DFT results

compound  space group  case  functional  remark  result  experimental value
WNbO4  Pmn21, orthorhombic  applied [100]–[001] shear of +4.5%  PBE  -  DOS near E_F (about ±0.4 eV) 0.417 states/eV per atom  -
6H-carborundum  -  -  GFN1-xTB (tight binding)  -  calculated E_g (direct) 2.961 eV  SiC (cubic, F-43m): smallest direct gap 6.0 eV (300 K)
NbCu  R-3m  -  PBEsol  -  formation energy from the elements 0.25 eV per atom  -
lithium manganese(II) phosphate  Fdd2, orthorhombic  -  PW91  not the ground state  total magnetic moment per atom 0.71 Bohr magnetons per atom  -